Computed values

With DFT-r2SCAN, we obtain for the (11-20) facet of rhombohedral InAl3BAs5 (R3m) (3.9 Å film) a CBM depth below vacuum of 3.73 eV.
With DFT-HSE06, we obtain for the (11-20) surface of Cs3Rb3Bi2 (P3m1) (6.4 Å film) a CBM depth below vacuum of 1.64 eV.